Simulation summary

r2SCAN run on FeO8SbSr4 (Cmmm), N-for-O substitution (N_O) (next to 1 Fe), 1 out of 16 (remark: not the ground state) finished: cell length a = 5.607 Å, lattice parameter b = 12.55 Å, c-axis length = 5.603 Å, mean distance between the dopant and the closest atom = 1.745 Å, lattice volume change on a per-atom basis = -0.175 %
r2SCAN+D4 run on AlGaNP (Pmc21), S-for-N substitution (S_N), 1 out of 8 finished: theoretical max. energy gap near E_F = 0.758 eV, theoretical energy gap between occupied and unoccupied states = 0.000 eV
PBEsol run on Al4Ge3Mn4Si (I4mm) finished: volume per atom = 14.2 Å³/atom
PBEsol run on Au2Cu2PdZn2 (001) (C2/m), slab thickness = 6.3 Å finished: mean density of states in a window of roughly ±0.2 eV centred on E_F = 0.372 states/eV per atom
r2SCAN run on GaIn2N4Sc (010) (Cm), slab thickness = 6.4 Å finished: surface energy per unit area = 1.85 J/m²
TM run on CaLa6Te8 (I4/mmm), neutral vacant La site (Va_La), 30-atom host supercell (remark: doubtful) finished: mean density of states in a window of roughly ±0.4 eV centred on E_F = 0.327 states/eV per atom
DD-PBE0 run on AlGaI2S2 (Pc) finished: theoretical E_gap = 2.73 eV
DD-RSH-CAM run on O3SiZn ilmenite, Ge-for-Zn substitution (Ge_Zn), 1 out of 8 finished: theoretical max. energy gap near E_F = 4.810 eV, theoretical energy gap between occupied and unoccupied states = 4.810 eV
r2SCAN run on RuTlOCl4, neutral Ru vacancy in a sheet, 28-atom cell finished: mean density of states in a window of roughly ±0.4 eV centred on E_F = 0.471 states/eV per atom
LDA run on AlGaN2 (R3m), S-for-N substitution (S_N) (next to 1 Al and 3 Ga), 1 out of 16 finished: substitution energy = 3.19 eV
r2SCAN+D3(BJ) run on Hf2SSe3 (Pmn21), 2D sheet, layer count 3 finished: conduction-band effective mass = 0.38 m0
BEEF-vdW run on CuHf2Zn6 (10-10) (P-3m1), slab thickness = 9.2 Å finished: WF = 4.09 eV
PET-OMat-S (machine-learned potential) run on Mo4AsP7 (P1) finished: arithmetic mean of the Voigt and Reuss shear moduli = 104.3 GPa, E_VRH = 258.4 GPa, highest Gamma-point phonon wavenumber of the calculated cell = 480.5 cm⁻¹, E_mix (ref. MoP2 and MoAs2, both Cmc21) = 1.511 meV per atom, Poisson's ratio (Hill) = 0.239, longitudinal sound velocity v_l (polycrystalline) = 7.000 km s⁻¹
PBEsol run on VMnFeCo (F-43m), neutral Co vacancy, 32-atom cell (remark: doubtful) finished: mean density of states in a window of roughly ±0.4 eV centred on E_F = 0.726 states/eV per atom, spin polarization near the Fermi level = -18.80 %, net magnetic moment of the simulation cell (spin only) = 36.33 μ_B, largest local magnetic moment (spin contribution) = 2.249 μ_B
v2-sregTM run on TiTaO4 (P2/c), (001) surface, 10.0 Å film finished: largest local magnetic moment (spin contribution) = 0.873 μ_B
r2SCAN+SOC run on AuSbSn (P213), Se-for-Sb substitution (Se_Sb), 1 out of 8 (remark: doubtful: it includes the strain energy of another functional's geometry) finished: substitution energy = -0.28 eV
HSE06 run on Nb8TaTi2, slab cut parallel to the (001) plane, film thickness ~12 Å, plane indexed on the ordered lattice finished: theoretical E_gap = 0.00 eV
r2SCAN run on half-Heusler GeNiTi finished: cell length a = 5.619 Å, mass per unit volume = 6.710 g cm⁻³, mean nearest-neighbor separation = 2.433 Å, min. internuclear distance = 2.433 Å; vs experimental value: GeNiTi (NiTiSi type, Pnma): density 7.11 g/cm³ (293 K, X-ray density, X-ray diffraction)
r2SCAN run on AlFO4Se (P-1), neutral vacant F site (Va_F), 28 atoms per supercell, pure elements as reference (remark: doubtful: the cell, or its vacuum, may be too small for this result) finished: defect formation energy = 5.82 eV
r2SCAN run on In5Sr (100) (Cmmm), slab thickness = 4.7 Å (remark: doubtful) finished: WF = 3.67 eV
HSE06 run on La3Mg4Sc (P4/mmm), neutral vacant La site (Va_La) (next to 6 La and 8 Mg), 32-atom host supercell finished: mean density of states in a window of roughly ±0.4 eV centred on E_F = 0.892 states/eV per atom
HISS run on MgNiO3 (0001) (R-3), slab thickness = 13.5 Å finished: theoretical E_gap = 3.38 eV
PET-MAD-S 1.6 (machine-learned potential) run on CsMgInAs2 (C2/m), (010) surface, 8.8 Å film finished: surface energy per unit area = 0.51 J/m²
TM run on Au2Ba6IrPt (R3) (remark: doubtful: it includes the strain energy of another functional's geometry) finished: ΔE_f = -0.28 eV/atom
LDA run on InSe3Y (P3m1) finished: conduction-band effective mass = 0.15 m0
HSE06 run on Heusler GaPd2Sc, Pb-for-Ga substitution (Pb_Ga), 25% Pb-doped finished: mean density of states in a window of roughly ±0.4 eV centred on E_F = 0.383 states/eV per atom
HSE06 run on Cu2PdSc2 (100) (I4/mmm), slab thickness = 9.9 Å finished: theoretical E_gap = 0.00 eV
r2SCAN run on AlC3Zr4 (P63/mmc), neutral native C interstitial (C_i), 48-atom host supercell finished: max. displacement of host atoms = 0.122 Å
HSE03 run on Cd2MgSSe2 (100) (Cmc21), slab thickness = 18.9 Å finished: ionization potential = 6.65 eV
HSE06 run on CdSe5Sn4 (100) (I4/m), slab thickness = 9.3 Å finished: mean nearest-neighbor separation = 2.733 Å, slab thickness between the outermost nuclei = 8.592 Å, min. internuclear distance = 2.687 Å
r2SCAN run on Ge4La2RhRu3 (P-4m2), neutral La-on-Ru antisite (La_Ru) (site 1 of 3), 30 atoms per supercell, pure elements as reference finished: defect formation energy = 2.94 eV
PET-MAD-S 1.6 (machine-learned potential) run on As2Cd (P21/c) finished: ΔE_f = -0.14 eV/atom; vs experimental value: As2Cd (I4122): formation enthalpy -4.2 kcal/mol (298 K)